With r2SCAN+rVV10//rev-vdW-DF2, we obtain for the reaction SiH4* + Cl* → SiH3* + HCl* on Si-terminated tetragonal MoSi2(112) precovered with 4.8 Cl per nm² (surface cell area 1.24 nm²) (remark: not checked against measurements; the surface itself rearranges; the layer rearranges into a higher form than its reference, and a lower one may exist) a ΔE of reaction with adsorbates at infinite separation of 0.63 eV. Calculations on C substituting for N at the Σ5 (210)[001] symmetric tilt boundary in rocksalt TiN (1 solute atom per 0.80 nm²) with RPBE (remark: not checked against measurements) yield a Rice-Wang strengthening energy per solute atom (positive = strengthening, negative = embrittling), solute in its most stable site on either fracture surface of -0.07 eV.